Relaxed structures from a DFT study of an ordered alloy with Mg on 1 of 16 W sites in W (Im-3m); neutral W15Mg cell of symmetry Pm-3m, in tension along [100]

They can include metastable forms, forms that only their symmetry keeps from distorting, and reference structures, such as a clean host or a free molecule. Many lattices were held, and may come from another functional.

The crystal with its guest (W15Mg), relaxed in r2SCAN with the lattice free:
{"group": "Pm-3m", "cell": {"a": 6.335}, "sites": [["Mg", "1a", 0, 0, 0], ["W", "1b", 0.5, 0.5, 0.5], ["W", "3c", 0, 0.5, 0.5], ["W", "3d", 0, 0, 0.5], ["W", "8g", 0.2524, 0.2524, 0.2524]]}

The crystal with its guest (W15Mg), relaxed in r2SCAN with its tensile strain held at 1% and its other strains free:
{"group": "P4/mmm", "cell": {"a": 6.317, "c": 6.399}, "sites": [["Mg", "1a", 0, 0, 0], ["W", "1b", 0, 0, 0.5], ["W", "1c", 0.5, 0.5, 0], ["W", "1d", 0.5, 0.5, 0.5], ["W", "2e", 0, 0.5, 0.5], ["W", "2f", 0, 0.5, 0], ["W", "8r", 0.2524, 0.2524, 0.2527]]}

The crystal with its guest (W15Mg), relaxed in r2SCAN with its tensile strain held at 2.5% and its other strains free:
{"group": "P4/mmm", "cell": {"a": 6.29, "c": 6.494}, "sites": [["Mg", "1a", 0, 0, 0], ["W", "1b", 0, 0, 0.5], ["W", "1c", 0.5, 0.5, 0], ["W", "1d", 0.5, 0.5, 0.5], ["W", "2e", 0, 0.5, 0.5], ["W", "2f", 0, 0.5, 0], ["W", "8r", 0.2523, 0.2523, 0.2531]]}

The crystal with its guest (W15Mg), relaxed in r2SCAN with its tensile strain held at 5% and its other strains free:
{"group": "P4/mmm", "cell": {"a": 6.248, "c": 6.652}, "sites": [["Mg", "1a", 0, 0, 0], ["W", "1b", 0, 0, 0.5], ["W", "1c", 0.5, 0.5, 0], ["W", "1d", 0.5, 0.5, 0.5], ["W", "2e", 0, 0.5, 0.5], ["W", "2f", 0, 0.5, 0], ["W", "8r", 0.2521, 0.2521, 0.2538]]}

The crystal with its guest (W15Mg), relaxed in r2SCAN with its tensile strain held at 7.5% and its other strains free:
{"group": "P4/mmm", "cell": {"a": 6.203, "c": 6.81}, "sites": [["Mg", "1a", 0, 0, 0], ["W", "1b", 0, 0, 0.5], ["W", "1c", 0.5, 0.5, 0], ["W", "1d", 0.5, 0.5, 0.5], ["W", "2e", 0, 0.5, 0.5], ["W", "2f", 0, 0.5, 0], ["W", "8r", 0.2519, 0.2519, 0.2546]]}

The crystal with its guest (W15Mg), relaxed in r2SCAN with its tensile strain held at 10% and its other strains free:
{"group": "P4/mmm", "cell": {"a": 6.155, "c": 6.969}, "sites": [["Mg", "1a", 0, 0, 0], ["W", "1b", 0, 0, 0.5], ["W", "1c", 0.5, 0.5, 0], ["W", "1d", 0.5, 0.5, 0.5], ["W", "2e", 0, 0.5, 0.5], ["W", "2f", 0, 0.5, 0], ["W", "8r", 0.2515, 0.2515, 0.2553]]}

The crystal with its guest (W15Mg), relaxed in r2SCAN with its tensile strain held at 12.5% and its other strains free:
{"group": "P4/mmm", "cell": {"a": 6.102, "c": 7.127}, "sites": [["Mg", "1a", 0, 0, 0], ["W", "1b", 0, 0, 0.5], ["W", "1c", 0.5, 0.5, 0], ["W", "1d", 0.5, 0.5, 0.5], ["W", "2e", 0, 0.5, 0.5], ["W", "2f", 0, 0.5, 0], ["W", "8r", 0.2512, 0.2512, 0.2559]]}

The crystal with its guest (W15Mg), relaxed in r2SCAN with its tensile strain held at 17.5% and its other strains free:
{"group": "P4/mmm", "cell": {"a": 5.996, "c": 7.444}, "sites": [["Mg", "1a", 0, 0, 0], ["W", "1b", 0, 0, 0.5], ["W", "1c", 0.5, 0.5, 0], ["W", "1d", 0.5, 0.5, 0.5], ["W", "2e", 0, 0.5, 0.5], ["W", "2f", 0, 0.5, 0], ["W", "8r", 0.2505, 0.2505, 0.258]]}

The crystal with its guest (W15Mg), relaxed in r2SCAN with its tensile strain held at 20% and its other strains free:
{"group": "P4/mmm", "cell": {"a": 5.933, "c": 7.602}, "sites": [["Mg", "1a", 0, 0, 0], ["W", "1b", 0, 0, 0.5], ["W", "1c", 0.5, 0.5, 0], ["W", "1d", 0.5, 0.5, 0.5], ["W", "2e", 0, 0.5, 0.5], ["W", "2f", 0, 0.5, 0], ["W", "8r", 0.2504, 0.2504, 0.2572]]}

The crystal with its guest (W15Mg), relaxed in r2SCAN with its tensile strain held at 15% and its other strains free:
{"group": "P4/mmm", "cell": {"a": 6.052, "c": 7.285}, "sites": [["Mg", "1a", 0, 0, 0], ["W", "1b", 0, 0, 0.5], ["W", "1c", 0.5, 0.5, 0], ["W", "1d", 0.5, 0.5, 0.5], ["W", "2e", 0, 0.5, 0.5], ["W", "2f", 0, 0.5, 0], ["W", "8r", 0.2508, 0.2508, 0.257]]}

The crystal with its guest (W15Mg), relaxed in PBEsol with the lattice free:
{"group": "Pm-3m", "cell": {"a": 6.308}, "sites": [["Mg", "1a", 0, 0, 0], ["W", "1b", 0.5, 0.5, 0.5], ["W", "3c", 0, 0.5, 0.5], ["W", "3d", 0, 0, 0.5], ["W", "8g", 0.2524, 0.2524, 0.2524]]}

The crystal with its guest (W15Mg), relaxed in PBEsol with its tensile strain held at 1% and its other strains free:
{"group": "P4/mmm", "cell": {"a": 6.29, "c": 6.371}, "sites": [["Mg", "1a", 0, 0, 0], ["W", "1b", 0, 0, 0.5], ["W", "1c", 0.5, 0.5, 0], ["W", "1d", 0.5, 0.5, 0.5], ["W", "2e", 0, 0.5, 0.5], ["W", "2f", 0, 0.5, 0], ["W", "8r", 0.2524, 0.2524, 0.2527]]}

The crystal with its guest (W15Mg), relaxed in PBEsol with its tensile strain held at 2.5% and its other strains free:
{"group": "P4/mmm", "cell": {"a": 6.264, "c": 6.466}, "sites": [["Mg", "1a", 0, 0, 0], ["W", "1b", 0, 0, 0.5], ["W", "1c", 0.5, 0.5, 0], ["W", "1d", 0.5, 0.5, 0.5], ["W", "2e", 0, 0.5, 0.5], ["W", "2f", 0, 0.5, 0], ["W", "8r", 0.2523, 0.2523, 0.2531]]}

The crystal with its guest (W15Mg), relaxed in PBEsol with its tensile strain held at 5% and its other strains free:
{"group": "P4/mmm", "cell": {"a": 6.22, "c": 6.623}, "sites": [["Mg", "1a", 0, 0, 0], ["W", "1b", 0, 0, 0.5], ["W", "1c", 0.5, 0.5, 0], ["W", "1d", 0.5, 0.5, 0.5], ["W", "2e", 0, 0.5, 0.5], ["W", "2f", 0, 0.5, 0], ["W", "8r", 0.2521, 0.2521, 0.2537]]}

The crystal with its guest (W15Mg), relaxed in PBEsol with its tensile strain held at 7.5% and its other strains free:
{"group": "P4/mmm", "cell": {"a": 6.174, "c": 6.781}, "sites": [["Mg", "1a", 0, 0, 0], ["W", "1b", 0, 0, 0.5], ["W", "1c", 0.5, 0.5, 0], ["W", "1d", 0.5, 0.5, 0.5], ["W", "2e", 0, 0.5, 0.5], ["W", "2f", 0, 0.5, 0], ["W", "8r", 0.2518, 0.2518, 0.2545]]}

The crystal with its guest (W15Mg), relaxed in PBEsol with its tensile strain held at 10% and its other strains free:
{"group": "P4/mmm", "cell": {"a": 6.124, "c": 6.939}, "sites": [["Mg", "1a", 0, 0, 0], ["W", "1b", 0, 0, 0.5], ["W", "1c", 0.5, 0.5, 0], ["W", "1d", 0.5, 0.5, 0.5], ["W", "2e", 0, 0.5, 0.5], ["W", "2f", 0, 0.5, 0], ["W", "8r", 0.2515, 0.2515, 0.2552]]}

The crystal with its guest (W15Mg), relaxed in PBEsol with its tensile strain held at 12.5% and its other strains free:
{"group": "P4/mmm", "cell": {"a": 6.071, "c": 7.097}, "sites": [["Mg", "1a", 0, 0, 0], ["W", "1b", 0, 0, 0.5], ["W", "1c", 0.5, 0.5, 0], ["W", "1d", 0.5, 0.5, 0.5], ["W", "2e", 0, 0.5, 0.5], ["W", "2f", 0, 0.5, 0], ["W", "8r", 0.2512, 0.2512, 0.2559]]}

The crystal with its guest (W15Mg), relaxed in PBEsol with its tensile strain held at 17.5% and its other strains free:
{"group": "P4/mmm", "cell": {"a": 5.96, "c": 7.412}, "sites": [["Mg", "1a", 0, 0, 0], ["W", "1b", 0, 0, 0.5], ["W", "1c", 0.5, 0.5, 0], ["W", "1d", 0.5, 0.5, 0.5], ["W", "2e", 0, 0.5, 0.5], ["W", "2f", 0, 0.5, 0], ["W", "8r", 0.2506, 0.2506, 0.2576]]}

The crystal with its guest (W15Mg), relaxed in PBEsol with its tensile strain held at 15% and its other strains free:
{"group": "P4/mmm", "cell": {"a": 6.018, "c": 7.254}, "sites": [["Mg", "1a", 0, 0, 0], ["W", "1b", 0, 0, 0.5], ["W", "1c", 0.5, 0.5, 0], ["W", "1d", 0.5, 0.5, 0.5], ["W", "2e", 0, 0.5, 0.5], ["W", "2f", 0, 0.5, 0], ["W", "8r", 0.251, 0.251, 0.2568]]}

The crystal with its guest (W15Mg), relaxed in RPBE with the lattice free:
{"group": "Pm-3m", "cell": {"a": 6.395}, "sites": [["Mg", "1a", 0, 0, 0], ["W", "1b", 0.5, 0.5, 0.5], ["W", "3c", 0, 0.5, 0.5], ["W", "3d", 0, 0, 0.5], ["W", "8g", 0.2525, 0.2525, 0.2525]]}

The crystal with its guest (W15Mg), relaxed in RPBE with its tensile strain held at 1% and its other strains free:
{"group": "P4/mmm", "cell": {"a": 6.377, "c": 6.459}, "sites": [["Mg", "1a", 0, 0, 0], ["W", "1b", 0, 0, 0.5], ["W", "1c", 0.5, 0.5, 0], ["W", "1d", 0.5, 0.5, 0.5], ["W", "2e", 0, 0.5, 0.5], ["W", "2f", 0, 0.5, 0], ["W", "8r", 0.2525, 0.2525, 0.2528]]}

The crystal with its guest (W15Mg), relaxed in RPBE with its tensile strain held at 2.5% and its other strains free:
{"group": "P4/mmm", "cell": {"a": 6.35, "c": 6.555}, "sites": [["Mg", "1a", 0, 0, 0], ["W", "1b", 0, 0, 0.5], ["W", "1c", 0.5, 0.5, 0], ["W", "1d", 0.5, 0.5, 0.5], ["W", "2e", 0, 0.5, 0.5], ["W", "2f", 0, 0.5, 0], ["W", "8r", 0.2524, 0.2524, 0.2532]]}

The crystal with its guest (W15Mg), relaxed in RPBE with its tensile strain held at 5% and its other strains free:
{"group": "P4/mmm", "cell": {"a": 6.305, "c": 6.715}, "sites": [["Mg", "1a", 0, 0, 0], ["W", "1b", 0, 0, 0.5], ["W", "1c", 0.5, 0.5, 0], ["W", "1d", 0.5, 0.5, 0.5], ["W", "2e", 0, 0.5, 0.5], ["W", "2f", 0, 0.5, 0], ["W", "8r", 0.2522, 0.2522, 0.254]]}

The crystal with its guest (W15Mg), relaxed in RPBE with its tensile strain held at 7.5% and its other strains free:
{"group": "P4/mmm", "cell": {"a": 6.259, "c": 6.875}, "sites": [["Mg", "1a", 0, 0, 0], ["W", "1b", 0, 0, 0.5], ["W", "1c", 0.5, 0.5, 0], ["W", "1d", 0.5, 0.5, 0.5], ["W", "2e", 0, 0.5, 0.5], ["W", "2f", 0, 0.5, 0], ["W", "8r", 0.2519, 0.2519, 0.2547]]}

The crystal with its guest (W15Mg), relaxed in RPBE with its tensile strain held at 10% and its other strains free:
{"group": "P4/mmm", "cell": {"a": 6.209, "c": 7.034}, "sites": [["Mg", "1a", 0, 0, 0], ["W", "1b", 0, 0, 0.5], ["W", "1c", 0.5, 0.5, 0], ["W", "1d", 0.5, 0.5, 0.5], ["W", "2e", 0, 0.5, 0.5], ["W", "2f", 0, 0.5, 0], ["W", "8r", 0.2516, 0.2516, 0.2555]]}

The crystal with its guest (W15Mg), relaxed in RPBE with its tensile strain held at 12.5% and its other strains free:
{"group": "P4/mmm", "cell": {"a": 6.155, "c": 7.194}, "sites": [["Mg", "1a", 0, 0, 0], ["W", "1b", 0, 0, 0.5], ["W", "1c", 0.5, 0.5, 0], ["W", "1d", 0.5, 0.5, 0.5], ["W", "2e", 0, 0.5, 0.5], ["W", "2f", 0, 0.5, 0], ["W", "8r", 0.2512, 0.2512, 0.2562]]}

The crystal with its guest (W15Mg), relaxed in RPBE with its tensile strain held at 17.5% and its other strains free:
{"group": "P4/mmm", "cell": {"a": 6.046, "c": 7.514}, "sites": [["Mg", "1a", 0, 0, 0], ["W", "1b", 0, 0, 0.5], ["W", "1c", 0.5, 0.5, 0], ["W", "1d", 0.5, 0.5, 0.5], ["W", "2e", 0, 0.5, 0.5], ["W", "2f", 0, 0.5, 0], ["W", "8r", 0.2506, 0.2506, 0.2583]]}

The crystal with its guest (W15Mg), relaxed in RPBE with its tensile strain held at 15% and its other strains free:
{"group": "P4/mmm", "cell": {"a": 6.102, "c": 7.354}, "sites": [["Mg", "1a", 0, 0, 0], ["W", "1b", 0, 0, 0.5], ["W", "1c", 0.5, 0.5, 0], ["W", "1d", 0.5, 0.5, 0.5], ["W", "2e", 0, 0.5, 0.5], ["W", "2f", 0, 0.5, 0], ["W", "8r", 0.2509, 0.2509, 0.2573]]}
